First-principles data

## Ti4Mo2HgIn (Pmmm, No. 47)
DFT (r2SCAN) results
magnetic moment per atom: 0.00 μB/atom